Simulation summary

With rev-vdW-DF2//r2SCAN+rVV10, we obtain for SiH3(NEt2) adsorbed on Si(100)-(2×1), with one Cl on each dimer atom (non-dissociative adsorption, θ = 0.85 nm⁻²) (remark: not checked against measurements) a ΔE_ads (negative means binding) of -0.36 eV.
With HSE06 + Boltzmann transport with a constant mean free path, we obtain for Zr₂Si [No. 140] (crystal structure from r2SCAN) (remark: the same calculation in r2SCAN missed its lab check; so anisotropic that a polycrystal's value can lie far from the mean) a nH(295 K) from the magnitude of the mean Hall coefficient of 1.86 ×10²² cm⁻³ and a Hall mobility μH at 295 K per nanometer of mean free path of 1.66 cm²/Vs.
Calculations on the dissociation of gaseous RuO(OH) into RuO and OH with r2SCAN-D4//ωB97X-D3(BJ) (remark: not checked against measurements; a ground state's spin is unsure) yield a bond dissociation energy at 0 K of 3.54 eV.
Calculations on an anatase TiO₂/SiO₂ (100) superlattice (1 and 1 cation planes in turn, stress-free, space group P21/m, the ideal anatase cell's axes) with r2SCAN+rVV10 (remark: not checked against measurements) yield a unit-cell edge length a of 3.592 Å, a lattice constant b of 3.519 Å, a c of 9.322 Å, a V/Z of 29.36 Å^3 and a maximum deviation of the cell angles from 90° of 4.4 degrees.